Simulation summary

1. PdCo₂Pt (space group P4mm, #99): PET-OMat-S (machine-learned potential) GH 82.04 GPa, modulus of elasticity (Hill average) 215.1 GPa, C11 337.9 GPa, C12 95.40 GPa, C13 148.3 GPa, C33 248.9 GPa
2. GeSnO3 (space group R-3), on the lattice of CdSnO3: DFT-HSE06 calculated energy gap 1.96 eV
3. TaRhSn (space group F-43m): PBEsol+DMFT calculated energy gap 1.10 eV
4. ZnNa₄As₂ (space group R-3m, #166), -2.4% biaxial strain in the (0001) plane, other dimensions held: DFT-PBEsol minimum optical phonon frequency ω_min at the Γ point (imaginary modes negative) 37.69 cm^-1